Calculated properties

We ran r2SCAN meta-GGA on tetragonal Y6InAl (P4/mmm, no. 123) (remark: metallic, and in good metals electrons carry most of the heat) and found that its Pugh's ratio B/G is 1.55, its vl is 4.29 km/s, its shear sound velocity is 2.53 km/s, its Debye-averaged speed of sound is 2.80 km/s, its θD is 274 K and its minimum lattice contribution to the thermal conductivity is 0.56 W m-1 K-1.

We ran r2SCAN meta-GGA on orthorhombic BaZr5N7 (Cmcm, no. 63) and found that its Ba 5d contribution to N(EF) in states per eV per Ba atom is 0.053, its Zr 4d contribution to N(EF) in states per eV per Zr atom is 0.30 and its N 2p contribution to N(EF) in states per eV per N atom is 0.046.

We ran r²SCAN+rVV10 on orthorhombic C6H4Cl2CoN2 (Pnma, no. 62) and found that its effective density of states at the valence band edge at 300 K is 8.4e+20 cm^-3, its energy offset ΔE to the next same-spin valence band is 0.00 eV and its E_VBM − E_VBM(opposite spin) is 0.28 eV.

When orthorhombic TaWB3 (Cmcm, no. 63) is calculated with r2SCAN meta-GGA, the unscreened Drude plasma frequency ħω_p is 5.69 eV, the minimum unscreened ħω_p over polarizations is 3.85 eV, the plasmonic figure of merit −ε′/ε″ at 633 nm is 0.48, the fraction of incident sunlight absorbed by an opaque specimen is 31 %, the fraction of daylight transmitted by a 10-nm-thick film is 17 % and the hyperbolic bandwidth is 0.00 eV.